Computed values

Compound, Symmetry, Functional, Result
K3BaNb2Mo2O12, Fdd2, PBEsol, net spin moment 0.0 Bohr magnetons per atom
Pr2PdGeRu2O12, P312, r2SCAN+rVV10, V/N 13 Å³ per atom
Sc2VTe5, C2/m, r2SCAN+rVV10, density 5.68 g/cm3; decomposition energy (negative if stable) 44 meV atom⁻¹; cohesive energy per atom 4.30 eV atom⁻¹
La3Ag3Al2, Pmm2, r²SCAN, density 6.57 g/cm3; cohesive energy per atom 3.81 eV atom⁻¹; N(EF) 0.602 per eV per atom